First-principles data

Formula	System	Method	Remark	Result
alpha-cristobalite SiO₂ (101) surface carrying 4.9 × 10¹⁴ single silanols/cm²	band of the O-H stretch of hydrogen-bonded OH bonded to Si (one mode per cell) at the reacting site after the step O-MoCl4* + H2O → O-MoCl3(OH)* + HCl (earlier: MoCl5 binds at O-H and loses Cl as HCl), cell area 1.6 nm²	r²SCAN+rVV10	the product may have lower forms	avg. bond length (stretching bonds) 0.969 Å; longitudinal Cartesian force constant between the bonded atoms 45.8 eV/Å²; HB length (H...O) 1.99 Å
amorphous InGaZnO4	O atom (bonded to 3 In and 1 Ga; 3.34 Å from the defect) at an O vacancy (charge +2; the missing O was bonded to 1 In, 2 Ga and 1 Zn; nearest metals Ga at 2.3 Å, In at 2.4 Å, Ga at 2.5 Å, Ga at 2.8 Å and Zn at 2.9 Å)	r2SCAN	such values missed their lab check; a learned potential made the glass	¹⁷O quadrupolar coupling constant C_Q 2.37 MHz; quadrupolar asymmetry 0.83
vapor-phase elimination of atomic F from HfF(NH₃) to give Hf(NH₃)	-	CCSD(T)//ωB97X-D3(BJ)	not checked against measurements	bond strength (BDE, 0 K) 7.22 eV
single Sb atom on freestanding 1T-SnS₂ monolayer with two S vacancies at nearest sites on opposite faces	-	r²SCAN+rVV10	this method missed its lab check	E_ads at the most favorable site, referenced to the isolated atom, positive for binding 2.21 eV; transition-state energy for penetration relative to the free atom -0.10 eV; most favorable site energy measured from bulk antimony 0.58 eV; transition-state energy for passing through the sheet, relative to bulk Sb 2.69 eV; energy of the lowest-energy site referenced to the adatom on the pristine sheet -1.50 eV; relative energy of the pass-through transition state (zero: adatom on pristine sheet) 0.61 eV
isolated slab with 6 metal-atom layers built from bulk ferroelectric Pca21 HfO₂ in the (010) orientation	peroxide-type oxygen adsorption on both sides, 2 O per side per 26 Å² cell, polar c-axis	PBEsol on r²SCAN+rVV10 geometries	not checked against measurements	surface energy per unit area (mean of both faces, relative to the crystal and free O2 at 0 K) 1.97 J/m2; energy measured from the monoclinic (P21/c) bulk and a reservoir of free O₂ at 0 K 598.2 meV per cation; bulk energy difference ΔE, parent phase minus monoclinic (P21/c) phase 60.0 meV per cation; adsorption energy per O atom as peroxide, relative to the bare film and O₂ (negative if favorable) 0.041 eV; absolute vacuum-level difference between the two surfaces 1.16 eV
ring ligand loss from adsorbed Ru(cyclo[C(CHCH₃)CHCHCHCH]) to give Ru* and cyclo[C(CHCH₃)CHCHCHCH]* on the Al termination of RuAl(100)	-	r²SCAN+rVV10//rev-vdW-DF2	the same calculation in rev-vdW-DF2 missed its lab check; DFT didn't follow the whole path; the saddle is mainly another motion than the bond's breaking	transition-state energy relative to the adsorbed reactant 1.31 eV
vapor-phase elimination of atomic F from SiFI₃ to give SiI₃	-	CCSD(T)//ωB97X-D3(BJ)	not checked against measurements	bond strength (BDE, 0 K) 6.16 eV
5-layer stack of BN in Ab Ca Ab Bc Ca stacking	registry given bottom first, anions in caps	r²SCAN+rVV10	-	separation of the closest atomic planes of layers 1 and 2 (numbered bottom to top) 3.275 Å; separation of the closest atomic planes of layers 2 and 3 (numbered bottom to top) 3.262 Å; separation of the closest atomic planes of layers 3 and 4 (numbered bottom to top) 3.264 Å; separation of the closest atomic planes of layers 4 and 5 (numbered bottom to top) 3.277 Å